Computed values

Hf4Pd4TlInSb2 (No. 82); SCAN+rVV10 (remark: doubtful: it includes the strain energy of another functional's geometry); formation energy -0.77 eV/atom
Cd5HgS3Se3 (P3m1); PBEsol; formation energy -0.51 eV/atom